First-principles data

Compound & Symmetry & Method & Result \\
\hline
LaScZn10 & Pmmm, No. 47 & r²SCAN & Zn–Zn nearest-neighbor distance 2.51 angstrom; shortest Sc–Zn bond length 2.89 angstrom; shortest La–Zn bond length 3.12 angstrom \\
alpha-Li3V2(PO4)3 & - & r2SCAN+U & shortest P–O bond length 1.50 angstrom; shortest V–O bond length 1.91 angstrom; shortest Li–O bond length 1.92 angstrom \\
Y2PtGa8 & P4/mmm, No. 123 & r²SCAN & shortest Pt–Ga bond length 2.57 angstrom; Ga–Ga nearest-neighbor distance 2.78 angstrom; shortest Y–Ga bond length 2.97 angstrom \\
RbTi2OSe2 & P4/mmm, No. 123 & r²SCAN & shortest Ti–O bond length 2.04 angstrom; shortest Ti–Se bond length 2.69 angstrom; shortest Rb–Se bond length 3.56 angstrom \\
C16H24N2NiO10S2 & P-1 & r2SCAN+rVV10 & shortest H–O bond length 0.97 angstrom; shortest H–C bond length 1.08 angstrom; shortest C–O bond length 1.25 angstrom; shortest N–O bond length 1.30 angstrom; shortest N–C bond length 1.36 angstrom; shortest C–S bond length 1.74 angstrom \\
Ta2WMo6 & C2/m, No. 12 & r²SCAN & Mo–Mo nearest-neighbor distance 2.73 angstrom; shortest Ta–Mo bond length 2.74 angstrom; shortest W–Mo bond length 2.74 angstrom \\
Sc4CoNi2Cu & R-3m & r²SCAN & shortest Sc–Ni bond length 2.69 angstrom; shortest Sc–Co bond length 2.70 angstrom; shortest Sc–Cu bond length 2.76 angstrom \\
Rb3ZnCl5 & I4/mcm, No. 140 & r2SCAN+rVV10 & shortest Zn–Cl bond length 2.25 angstrom; shortest Rb–Cl bond length 3.21 angstrom \\
FrCaAsO4 & P21/m & r²SCAN & shortest As–O bond length 1.69 angstrom; shortest Ca–O bond length 2.35 angstrom; shortest Fr–O bond length 2.99 angstrom \\
Y5PdSb2 & Pnma, No. 62 & r2SCAN+rVV10 & shortest Y–Pd bond length 2.80 angstrom; shortest Y–Sb bond length 3.11 angstrom \\
Hf2FeCu3Al2 & P3m1, No. 156 & r²SCAN & shortest Cu–Al bond length 2.49 angstrom; shortest Fe–Al bond length 2.50 angstrom; shortest Hf–Cu bond length 2.68 angstrom; shortest Hf–Fe bond length 2.69 angstrom \\
Zr2Ir4GaSi3 & P-4m2 & r²SCAN & shortest Ir–Si bond length 2.27 angstrom; shortest Ir–Ga bond length 2.43 angstrom; shortest Zr–Ir bond length 3.05 angstrom \\